wurtzite AlN doped with 4.17% Gd on the cation sites, stress-free, one quasi-random Al46Gd2N48 cell, single domain; r2SCAN (remark: not checked against measurements); piezoelectric tensor element e33 1.50 C/m2; piezoelectric tensor element e31 -0.58 C/m2; piezoelectric tensor element e15 -0.34 C/m2; e31,f piezoelectric coefficient of a substrate-clamped film -1.04 C/m2
polar Pca2₁ phase of Hf0.5Zr0.5O2 with 6.25 cat.% Sc and compensating vacancies on 1.56% of O sites, (111) film at -2% biaxial strain, one quasi-random Hf15Zr15Sc2O63 cell, single domain, axis 1 the long one and 3 along the polarization as counted from fluorite; r2SCAN+rVV10 (remark: not checked against measurements); piezoelectric tensor element e33 -1.67 C/m2; piezoelectric tensor element e31 -0.85 C/m2; piezoelectric tensor element e32 -1.61 C/m2; piezoelectric tensor element e15 -0.10 C/m2; piezoelectric tensor element e24 0.72 C/m2
polar Pca2₁ Hf0.5Zr0.5O2 with cation-site fractions of 3.12% Sc and 3.12% Ta, stress-free, one quasi-random Hf15Zr15ScTaO64 cell, single domain, axis 1 the long one and 3 along the polarization as counted from fluorite; LDA (remark: not checked against measurements); piezoelectric tensor element e33 -1.60 C/m2; piezoelectric tensor element e31 -1.29 C/m2; piezoelectric tensor element e32 -1.52 C/m2; piezoelectric tensor element e15 -0.19 C/m2; piezoelectric tensor element e24 0.74 C/m2
wurtzite AlN with 8.33% Mg and 8.33% Hf on the cation sublattice, (0001) film at +2% biaxial strain, one quasi-random Al40Mg4Hf4N48 cell, single domain; r2SCAN+rVV10 (remark: not checked against measurements); piezoelectric tensor element e33 2.44 C/m2; piezoelectric tensor element e31 -0.57 C/m2; piezoelectric tensor element e15 -0.17 C/m2; e31,f piezoelectric coefficient of a substrate-clamped film -1.71 C/m2
wurtzite Al0.67Sc0.33N with 4.17% Si on the cation sublattice and 4.17% C on the anion sublattice, stress-free, one quasi-random Al30Sc16Si2C2N46 cell, single domain; r2SCAN+rVV10 (remark: not checked against measurements); piezoelectric tensor element e33 2.49 C/m2; piezoelectric tensor element e31 -0.75 C/m2; piezoelectric tensor element e15 -0.24 C/m2; e31,f piezoelectric coefficient of a substrate-clamped film -2.24 C/m2
polar Pca2₁ phase of ZrO2 with 6.25 cat.% Er and compensating vacancies on 1.56% of O sites, stress-free, one quasi-random Zr30Er2O63 cell, single domain, axis 1 the long one and 3 along the polarization as counted from fluorite; HSE06 (remark: not checked against measurements); piezoelectric tensor element e33 -1.19 C/m2; piezoelectric tensor element e31 -1.58 C/m2; piezoelectric tensor element e32 -1.64 C/m2; piezoelectric tensor element e15 -0.24 C/m2; piezoelectric tensor element e24 0.63 C/m2
wurtzite AlN with 4.17% Sr and 4.17% Hf on the cation sublattice, stress-free, one quasi-random Al44Sr2Hf2N48 cell, single domain; r2SCAN (remark: not checked against measurements); piezoelectric tensor element e33 1.65 C/m2; piezoelectric tensor element e31 -0.56 C/m2; piezoelectric tensor element e15 -0.34 C/m2; e31,f piezoelectric coefficient of a substrate-clamped film -1.13 C/m2
wurtzite Al0.67Sc0.33N with Si on 12.5% of the cation sites and compensating vacancies on 4.17% of the cation sites, stress-free, one quasi-random Al24Sc16Si6N48 cell, single domain; HSE06 (remark: not checked against measurements); piezoelectric tensor element e33 2.17 C/m2; piezoelectric tensor element e31 -0.49 C/m2; piezoelectric tensor element e15 -0.26 C/m2; e31,f piezoelectric coefficient of a substrate-clamped film -1.62 C/m2